{"compound": "gas-phase dissociation GeMeBr3⁻ → GeBr3⁻ + CH3", "method": "ωB97M-V//ωB97X-D3(BJ)", "remark": "not checked against measurements", "E_diss at 0 K [eV]": 0.91}
{"compound": "Cl at the [11̄0]-tilt Σ3 (111) symmetric grain boundary in bcc Mo", "system": "Mo-site substitution, solute areal density 1.45 nm⁻²", "method": "r2SCAN + Landauer transport", "remark": "this method missed its lab check on pure metals' clean boundaries; may not be converged", "solute-induced increase in specific grain boundary resistance [fΩ m²]": 0.086, "RA product [fΩ m²]": 0.873, "mean probability of electron backscattering at the interface [%]": 51.4, "G/A (Landauer) [×10¹⁵ S/m²]": 0.5889}
{"compound": "single Bi atom on Te-deficient freestanding monolayer 1H-MoTe₂, one Te atom removed from the top surface", "method": "rev-vdW-DF2 on r2SCAN+rVV10 geometries", "remark": "not checked against measurements", "energy barrier for penetration through the sheet from above, measured from the landing site [eV]": 5.49, "ΔE‡ for upward passage through the sheet, relative to the landing site on the lower face [eV]": 2.03}
{"compound": "SiF₃CH₃* on Si-terminated NiSi₂(111)", "method": "detailed balance with unit sticking on optB88-vdW//rev-vdW-DF2", "remark": "the same calculation in rev-vdW-DF2 missed its lab check on binding energies", "common logarithm of the desorption rate coefficient k_des in s⁻¹ at 200 °C": 12.2, "common logarithm of the desorption rate coefficient k_des in s⁻¹ at 300 °C": 12.6, "common logarithm of the desorption rate coefficient k_des in s⁻¹ at 400 °C": 12.9}
{"compound": "polar orthorhombic (Pca21) ZrO₂ with Ce on 6.25% of the cation sites", "system": "(111) film, -1% biaxial strain, Zr₃₀Ce₂O₆₄ SQS cell, single domain, axis 1 = long axis, axis 3 ∥ P (fluorite reference)", "method": "DFT-LDA", "remark": "not checked against measurements", "C44 [GPa]": 85, "C55 [GPa]": 91, "C66 [GPa]": 127}
{"compound": "wurtzite GaN", "space_group": "P6₃mc", "system": "(Al_Ga + O_N) complex, in the q = +1 charge state", "method": "r2SCAN meta-GGA", "average Bader charge of 2 Ga atoms 3.7 Å from the defect center [e]": 1.62, "average Bader charge of 2 N atoms 3.8 Å from the defect center [e]": -1.61, "average Bader charge of 2 Ga atoms 4.0 Å from the defect center [e]": 1.62, "average Bader charge of 2 N atoms 4.1 Å from the defect center [e]": -1.61}
{"compound": "Si0.5Ge0.5(100)-(2×1), with one F on each dimer atom", "system": "etch step F2(g) → F (on a further Si) + F (on its neighbour Ge and a further Si), with the surface's Ge-Si parted (the first reaction of F2 near the Ge-Ge back bond of (*Ge)2GeF2; once the site has reacted with 1 F2), 1.22 nm² cell", "method": "r2SCAN+rVV10", "remark": "one random arrangement of the alloy; the saddle may be that of another motion", "ZPE correction to the activation energy from the adsorbed state [eV]": -0.01, "change in zero-point energy from the separated reactants to the transition state [eV]": 0.01}
{"compound": "amorphous oxide of In and Zn in the atomic ratio 1:2", "system": "Zn atom (bonded to 4 O; 2.40 Å from the defect) at interstitial H (charge -1; as a hydroxyl; nearest metals Zn at 2.4 Å, In at 2.4 Å, In at 2.8 Å, Zn at 3.0 Å and In at 3.0 Å)", "method": "HSE06 on r2SCAN geometries", "remark": "such values missed their lab check; a learned potential made the glass; it may ionize in a larger cell; metals trap two of the electrons, and in HSE06 such forms are almost never as stable as charge +1", "⁶⁷Zn NMR quadrupolar coupling parameter C_Q [MHz]": -19.1}